Formula & Symmetry & Case & Method & Result \\
\hline
V3Co2Pt & P4/mmm & on the lattice of V3Rh2Pt & HSE06 & density of electronic states g(E) within roughly 0.2 eV on either side of the Fermi level 0.843 states/eV per atom; polycrystalline shear modulus in the Voigt-Reuss-Hill approximation 51.37 GPa; polycrystalline Young's modulus (Hill) 139.5 GPa; elastic stiffness coefficient c$_{11}$ 286.2 GPa; elastic stiffness coefficient c$_{12}$ 118.9 GPa; elastic stiffness coefficient c$_{13}$ 92.70 GPa \\
Ti$_{5}$Co & Cmmm, No. 65 & - & LDA & density of electronic states g(E) within roughly 0.2 eV on either side of the Fermi level 1.338 states/eV per atom \\